{"compound": "BaCd₂P₂", "space_group": "P3̄m1", "system": "cell parameters taken from BaCd₂As₂", "method": "PET-OMat-S (machine-learned potential)", "compression modulus [GPa]": 33}
{"compound": "CdI2-type magnesium dibromide", "method": "PBE+D3(BJ)", "lowest optical-branch frequency at the BZ center (negative for an imaginary mode) [cm⁻¹]": 94.27, "mean clamped-ion dielectric constant": 3.457, "n_avg (long-wavelength limit, mean over directions)": 1.859, "extraordinary minus ordinary refractive index": -0.099}
{"compound": "Hf2Ni2Al", "space_group": "P4/mbm", "system": "+0.8% biaxial strain in the (001) plane", "method": "PET-MAD-S 1.6 (machine-learned potential)", "volume [Å^3/atom]": 15.9}
{"compound": "β-Si3N4", "space_group": "P63/m", "system": "-0.75% uniaxial strain along [0001]", "method": "PBEsol", "CBM effective mass [m0]": 0.50, "experiment": "Si3N4 (amorphous): electron mass = 0.5 m_e (film, approximate value)"}
{"compound": "Cd2PI", "space_group": "R3m", "method": "PET-OMat-S+D3(BJ) (machine-learned potential)", "single-crystal elastic constant C44 [GPa]": 2.05}
{"compound": "NbNiSi", "space_group": "F4̄3m", "system": "under 6 GPa", "method": "revPBE", "lowest optical-branch frequency at the BZ center (negative for an imaginary mode) [cm⁻¹]": 260.0}
{"compound": "Mo₄SSeTe₆", "space_group": "Pm", "system": "-1.5% axial strain in the [010] direction", "method": "HSE06@PBE", "calculated energy gap [eV]": 1.05}
{"compound": "HfMoN₄Nb₂", "space_group": "Cm", "system": "+1.5% axial strain in the [001] direction", "method": "PBE", "unit cell dimension a [Å]": 12.30, "lattice parameter b [Å]": 2.977, "unit-cell parameter c [Å]": 5.246, "crystallographic density Dx [g cm⁻³]": 9.872, "⟨dNN⟩ [Å]": 2.194, "minimum first-shell distance around Mo [Å]": 2.161}
{"compound": "Ta2TiW2C5", "space_group": "C2/m", "method": "LDA", "heat of formation [eV per atom]": -0.51}
{"compound": "B2 AgMg", "space_group": "Pm3̄m", "method": "PBEsol", "compression modulus [GPa]": 73, "experiment": "bulk modulus = 66 GPa"}
{"compound": "BrGeI", "system": "2D sheet", "method": "HSE06@PBE", "remark": "doubtful", "IP [eV]": 6.72}
{"compound": "cupric selenate (CuSeO₄)", "space_group": "Cmcm", "method": "PBE", "lowest optical-branch frequency at the BZ center (negative for an imaginary mode) [cm⁻¹]": 32.22}
{"compound": "AlBaInO₄", "space_group": "R3m", "method": "PBE", "hole eff. mass (directional harmonic avg.) [m0]": 3.527}
{"compound": "Al₂In₃P₅", "space_group": "R3m", "method": "PET-MAD-S 1.6 (machine-learned potential)", "volume [Å^3/atom]": 23.6}
{"compound": "KLiMn₂O₄", "space_group": "Pmm2", "method": "PBE", "calculated energy gap [eV]": 0.60}
{"compound": "AlInP₂", "space_group": "F4̄3m", "method": "PBEsol", "heat of formation [eV per atom]": -0.36}
{"compound": "Mn4Pd2AlBi", "space_group": "Cm", "method": "PBE", "remark": "not the ground state", "D(E) averaged from about 0.2 eV below to about 0.2 eV above EF [states/eV per atom]": 0.858, "spin polarization near EF [%]": -45.39, "max. atomic spin moment ms [μ_B]": 3.447}
{"compound": "GeNi₄Si₃", "space_group": "Pm", "method": "PBE", "D(E) averaged from about 0.2 eV below to about 0.2 eV above EF [states/eV per atom]": 0.299}
{"compound": "ZrSe2", "space_group": "Pca21", "method": "r²SCAN+D3(BJ)", "volume [Å^3/atom]": 23.0}
{"compound": "Ga₂InMn₉", "space_group": "P6̄2m", "system": "under biaxial strain of -1% in the (0001) plane", "method": "SCAN", "remark": "doubtful", "magnetic moment [μ_B/atom]": 0.61}
{"compound": "PtNi3Ge2Si2", "space_group": "Amm2", "method": "PBEsol", "remark": "doubtful: it includes the strain energy of another functional's geometry", "heat of formation [eV per atom]": -0.40}
{"compound": "Mo₂SSe₃", "space_group": "P6̄m2", "method": "r²SCAN+D3(BJ)", "heat of formation [eV per atom]": -0.82}
{"compound": "Cd₂NbO₆Sc", "space_group": "P4/mmm", "method": "PBEsol", "heat of formation [eV per atom]": -2.06}
{"compound": "CNb₂O₂", "system": "2D sheet", "method": "r2SCAN", "vacuum work function [eV]": 5.71}
{"compound": "CCo₅Ge₃", "space_group": "P6₃/mcm", "method": "PBE", "unit cell dimension a [Å]": 6.764, "unit-cell parameter c [Å]": 5.190}
{"compound": "TiMo", "space_group": "Cmmm", "system": "-0.5% uniaxial strain along [010]", "method": "LDA", "volume [Å^3/atom]": 15.1}
{"compound": "rock-salt columbium carbide", "space_group": "Fm3̄m", "system": "+2.4% biaxial (001) strain at constant perpendicular cell length", "method": "PET-MAD-S 1.6 (machine-learned potential)", "strain energy Es [meV per atom]": 23.50, "mean biaxial stress (tension positive) [GPa]": 14.34}
{"compound": "SnReSe4", "space_group": "P-6m2", "system": "-0.8% biaxial strain in the (0001) plane", "method": "rev-vdW-DF2", "unit cell dimension a [Å]": 3.556, "unit-cell parameter c [Å]": 12.46, "crystallographic density Dx [g cm⁻³]": 7.554, "⟨dNN⟩ [Å]": 2.643, "minimum first-shell distance around Re [Å]": 2.559, "largest Re–ligand distance in the first coordination shell [Å]": 2.559}
{"compound": "CoMgO₂", "space_group": "Cm", "system": "under biaxial strain of -1% in the (100) plane", "method": "rigid-ion Morse (force field)", "strain energy Es [meV per atom]": 0.854, "mean biaxial stress (tension positive) [GPa]": -1.130}
{"compound": "HfMg₂O₆Si", "space_group": "R3", "method": "HSE06", "calculated lowest direct band-gap energy E_dir [eV]": 6.554}
{"compound": "Fe₅W₃", "space_group": "Im3̄m", "system": "cell parameters taken from Mo₅W₃", "method": "PBE", "D(E) averaged from about 0.2 eV below to about 0.2 eV above EF [states/eV per atom]": 0.912, "spin polarization near EF [%]": 28.88, "max. atomic spin moment ms [μ_B]": 2.914}
{"compound": "BGaInN₃", "space_group": "P3m1", "method": "r2SCAN", "CBM effective mass [m0]": 0.18}